Computed values

DFT-r2SCAN run on F on O's site in a stack of monoclinic HfO2(010) between TiN(001) electrodes with 7.5 more O per nm², 1.6 Å from the electrode's outer plane at interface 1, at a site bonded to 1 Hf + 1 Ti, 9.4×10¹³ per cm² (remark: one site in one model; not checked against measurements) finished: formation energy at the Fermi energy of the electrode, using F2 and O2 molecules as chemical potential references = -1.15 eV
DFT-r2SCAN run on vacancy on an O site in a stack of m-ZrO2(010) with TiN(001) electrodes on both sides, N = 9.2×10¹³ cm⁻², m-ZrO2 site coordinated to 3 Zr, 9.9 Å from the electrode's outermost plane at interface 2 (remark: one site in one model; not checked against measurements) finished: defect formation energy, E_F set by the metal electrode, μ from the total energy of the O2 molecule = 6.49 eV, ΔE_scav for O from this site into a N vacancy already present in the electrode (< 0 favourable) = 1.92 eV, ΔE for O transfer from this site to the nearest interface (negative = exothermic) = 0.86 eV
DFT-r2SCAN run on interstitial O in a stack of orthorhombic Hf0.5Zr0.5O2 between TiN(111) electrodes, 1.4 angstrom from the electrode's outer atomic plane at interface no. 1, 6.3×10¹³ per square centimetre (remark: one site in one model; not checked against measurements) finished: defect formation energy, E_F set by the metal electrode, μ from the total energy of the O2 molecule = -5.84 eV
DFT-PBEsol run on Ru on Si's site in a stack of amorphous SiO2 between Ru(0001) electrodes with 1.1 more O per nm², 2.1 Å from the outermost electrode plane at interface 1, site bonded to 4 O, 10.5×10¹³ cm⁻² (remark: one site in one model; includes another atom's leaving its site; not checked against measurements) finished: formation energy at the electrode's Fermi level (against hcp Ru and Si) = 4.52 eV
DFT-HSE06 run on N on O's site in a stack of monoclinic HfO2(001) between Ti3AlC(001) electrodes, 8.7 Å from the electrode's outer plane at interface 1, in the monoclinic HfO2, at a site bonded to 3 Hf, 7.5×10¹³ per cm² (remark: one site in one model; run without spin; not checked against measurements) finished: formation energy at the Fermi energy of the electrode, using N2 and O2 molecules as chemical potential references = 2.85 eV
LAK run on O_i in a stack of amorphous HfO2 between W(110) electrodes at 6.2 excess O per square nanometre, 3.4 Å deep in the electrode from interface 1, areal density 8.8×10¹³ cm⁻² (remark: one site in one model; includes a wider rearrangement of the stack; not checked against measurements) finished: defect formation energy, E_F set by the metal electrode, μ from the total energy of the O2 molecule = 0.49 eV
LAK run on H on the O site of an amorphous Al2O3 film stacked between Mo(110) electrodes, 0.9 Å from the outermost electrode layer at interface 1, site with 1 Al + 3 Mo nearest neighbours, areal density 8.9×10¹³ cm⁻² (remark: one site in one model; the defect moves or rebonds away from this site; includes a wider rearrangement of the stack; not checked against measurements) finished: formation energy at the Fermi energy of the electrode, using H2 and O2 molecules as chemical potential references = 3.86 eV
LAK run on O vacancy in a stack of orthorhombic Hf0.5Zr0.5O2 between W(001) electrodes with 6.0 more O per nm², 6.5 Å from the surface atomic plane of the electrode at interface 2, on an orthorhombic Hf0.5Zr0.5O2 site coordinated to 1 Hf and 2 Zr, areal concentration 7.5×10¹³ cm⁻² (remark: one site in one model; includes a wider rearrangement of the stack; far spins add noise; not checked against measurements) finished: defect formation energy, E_F set by the metal electrode, μ from the total energy of the O2 molecule = 5.21 eV, gettering energy of this site's O into interior interstitial sites of the electrode (negative = favorable) = 5.52 eV, ΔE for O transfer from this site to the nearest interface (negative = exothermic) = 2.32 eV
DFT-HSE06 run on an O vacancy in a stack of amorphous Ta2O5 between TiN(001) electrodes with 5.2 more O per nm², 8.6 Å from the electrode's outer plane at interface 1, in the amorphous Ta2O5, at a site bonded to 3 Ta, 8.6×10¹³ per cm² (remark: one site in one model; includes a wider rearrangement of the stack; a lone defect's would differ; not checked against measurements) finished: defect formation energy, E_F set by the metal electrode, μ from the total energy of the O2 molecule = 3.72 eV, E(O in the electrode on an inner N site, that N displaced towards or into the interface) − E(O at this site) = 3.95 eV, ΔE_scav for O from this site into a N vacancy already present in the electrode (< 0 favourable) = -0.55 eV, ΔE for O transfer from this site to the nearest interface (negative = exothermic) = 2.63 eV
DFT-PBEsol run on C on O's site in a stack of amorphous HfO2 between TaN(001) electrodes with 4.8 more O per nm², 2.0 Å from the electrode's outer plane at interface 1, at a site bonded to 2 Hf + 1 Ta, 8.0×10¹³ per cm² (remark: one site in one model; not checked against measurements) finished: E^f(E_F = E_F,electrode) with atomic chemical potentials μ from graphite and molecular O2 = 5.60 eV
DFT-HSE06 run on O vacancy in an m-HfO2(001) stack contacted on both sides by TaC(001) electrodes, N = 7.5×10¹³ cm⁻², m-HfO2 site coordinated to 3 Hf, 6.3 Å from the electrode's outermost plane at interface 2 (remark: one site in one model; not checked against measurements) finished: defect formation energy, E_F set by the metal electrode, μ from the total energy of the O2 molecule = 6.21 eV, gettering energy of this site's O into interior interstitial sites of the electrode (negative = favorable) = 7.69 eV, ΔE_scav for O from this site into a C vacancy already present in the electrode (< 0 favourable) = 3.92 eV, ΔE for O transfer from this site to the nearest interface (negative = exothermic) = 1.56 eV
DFT-r2SCAN run on H interstitial in a stack of monoclinic HfO2(010) between two Mo(110) electrodes, 1.2 angstrom from the electrode's outer atomic plane at interface no. 1, 9.4×10¹³ per square centimetre (remark: one site in one model; not checked against measurements) finished: defect formation energy, E_F set by the metal electrode, μ from the total energy of the H2 molecule = -0.65 eV
LAK run on substitutional F_O in the TaN(001)-electrode/a-Al2O3/TaN(001)-electrode stack, 2.0 Å from the outermost electrode layer at interface 1, site with 2 Al + 1 Ta nearest neighbours, areal density 8.0×10¹³ cm⁻² (remark: one site in one model; not checked against measurements) finished: formation energy at the Fermi energy of the electrode, using F2 and O2 molecules as chemical potential references = 0.75 eV
DFT-r2SCAN run on H interstitial in a stack of monoclinic HfO2(010) between two Pt(111) electrodes, 1.7 angstrom from the electrode's outer atomic plane at interface no. 1, 9.4×10¹³ per square centimetre (remark: one site in one model; not checked against measurements) finished: defect formation energy, E_F set by the metal electrode, μ from the total energy of the H2 molecule = -0.30 eV
DFT-HSE06 run on C_O substitution in the W(110)/amorphous Al2O3/W(110) sandwich containing 6.2 extra O per nm², 1.2 Å from the outermost electrode layer at interface 1, site with 1 Al + 3 W nearest neighbours, areal density 8.8×10¹³ cm⁻² (remark: one site in one model; not checked against measurements) finished: E^f(E_F = E_F,electrode) with atomic chemical potentials μ from graphite and molecular O2 = 4.14 eV